DFT results

We ran DFT-PBEsol on orthorhombic Sr2Bi2O7 (Imma, orthorhombic) (under uniaxial strain of -2.4% in the [001] direction) and found that its V/N is 14.9 Å³/atom.
We ran MACE-MPA-0+D3(BJ) (machine-learned potential) on cubic Ba4O3 (P-43m, cubic) and found that its V/N is 31.7 Å³/atom.